Computed values

1. AgGaGeS4 in I-4: phonons at Γ and the response to a field (r2SCAN) ε_static as supplied to AMSET 8.6, effective polar optical phonon energy ħω_po 31 meV
2. SnS2 (tin disulfide) in Fdd2, no. 43: r2SCAN+rVV10 net spin moment 0.00 μB/atom